Within AM05, GeSi11 in R3 is found to have a computed largest E_g near the Fermi energy of 0.330 eV and a computed highest occupied to lowest unoccupied eigenvalue gap of 0.330 eV.

Within r²SCAN+D3(BJ), Cs4AuBr3 in Cmmm is found to have a computed largest E_g near the Fermi energy of 3.739 eV and a computed highest occupied to lowest unoccupied eigenvalue gap of 3.739 eV.